Formula	Case	Functional	Remark	Result
clean amorphous InGaZnO₄ surface	Cl atom (bonded to 2 Zn of the surface) of reacted SiMe3Cl (split into C3H9Si (on O) and Cl (on Zn)), adsorption density 0.86 nm⁻²	r2SCAN ΔSCF on r2SCAN+rVV10 geometries	not checked against measurements; one small patch, and a learned potential made the glass; other products may be lower	core-level shift (CLS) of Cl 2p3/2 with respect to Cl bound to Si in the free chlorotrimethylsilane molecule -0.65 eV; initial-state part of the Cl 2p3/2 shift (relative to Cl bonded to Si in gaseous SiMe3Cl) 0.91 eV; final-state (screening) part of the Cl 2p3/2 shift (relative to Cl bonded to Si in gaseous SiMe3Cl) -1.56 eV
2×1-reconstructed Si(100) slab with both atoms of every dimer singly H-terminated	Cl atom (in Cl5Si2; bonded to Si; one of 5 alike) of the adsorbed product of the step Si-H* + Si2Cl6 → Si-Si(SiCl3)Cl2* + HCl (SiCl3 = trichlorosilyl), adsorption density 0.85 nm⁻²	HSE06 ΔSCF on r2SCAN+rVV10 geometries	not checked against measurements; the product may have lower forms	Cl 2p3/2 core-level shift (CLS) from the line of Cl bound to Si in gas-phase Si₂Cl₆ -1.56 eV